{"formula": "SSe3Y3", "sg": "I4_132", "xc": "r2SCAN meta-GGA", "lowest plasma energy E_p over electric-field directions [eV]": 2.70, "ratio of the two largest principal plasma energies (smaller/larger)": 1, "solar absorptance α_s (flat surface) [%]": 71, "T_vis (daylight, 10 nm thick film) [%]": 87, "quasi-static Q_LSPR (−ε_1/ε_2) at 633 nm": 0.00, "R at 633 nm [%]": 11}